Simulation summary

amorphous indium gallium zinc oxide with an atomic ratio of In:Ga:Zn = 2:1:2, H atom (neighbours Zn at 1.70 Å (which has 4 O); nearest O at 2.32 and 2.50 Å) with the most spin in its sphere at interstitial H (charge 0; as H on metal; nearest metals Zn at 1.7 Å, Zn at 2.8 Å, Ga at 2.9 Å, In at 3.2 Å and In at 3.3 Å); LAK on r2SCAN geometries (remark: a learned potential made the glass; the structure isn't a minimum in HSE06; this form is never the stable one in HSE06); net s spin on the atom (in its PAW sphere): 0.255 electrons
amorphous In-Ga-Zn oxide (In:Ga:Zn = 4:2:3), In atom (neighbours O at 2.08, 2.15, 2.16, 2.22 and 2.25 Å; nearest metal In at 3.00 Å; 2.14 Å from the defect) at an O vacancy (charge +1; the missing O was bonded to 3 In; nearest metals In at 2.1 Å, In at 2.1 Å, In at 2.5 Å, Zn at 2.9 Å and In at 3.3 Å); DFT-r2SCAN (remark: a learned potential made the glass; it may ionize in a larger cell; this form is never the stable one in HSE06); net s spin on the atom (in its PAW sphere): 0.034 electrons; net p spin on the atom (in its PAW sphere): 0.031 electrons; net d spin on the atom (in its PAW sphere): 0.009 electrons
amorphous indium gallium zinc oxide with an atomic ratio of In:Ga:Zn = 1:2:1, O atom (neighbours Ga at 1.84 Å (which has 4 O), Zn at 1.92 Å (4 O), In at 2.06 Å (5 O); 2.42 Å from the defect) at interstitial H (charge 0; as H on metal; nearest metals Zn at 1.8 Å, Ga at 2.5 Å, Ga at 2.9 Å, Ga at 3.0 Å and Ga at 3.1 Å); DFT-r2SCAN (remark: a learned potential made the glass; this form is never the stable one in HSE06); net s spin on the atom (in its PAW sphere): 0.005 electrons; net p spin on the atom (in its PAW sphere): 0.060 electrons
amorphous indium gallium zinc oxide with an atomic ratio of In:Ga:Zn = 1:3:2, In atom (neighbours O at 2.07, 2.13, 2.16, 2.17 and 2.22 Å; nearest metal Ga at 2.97 Å; 5.39 Å from the defect) at an O vacancy holding one H (charge 0; as H on metal; the missing O was bonded to 2 Ga and 1 Zn; nearest metals Zn at 1.4 Å, Ga at 1.9 Å, Ga at 2.3 Å, Zn at 3.1 Å and Zn at 3.7 Å); LAK on r2SCAN geometries (remark: a learned potential made the glass; this form is never the stable one in HSE06); net s spin on the atom (in its PAW sphere): 0.001 electrons; net p spin on the atom (in its PAW sphere): 0.001 electrons; net d spin on the atom (in its PAW sphere): 0.001 electrons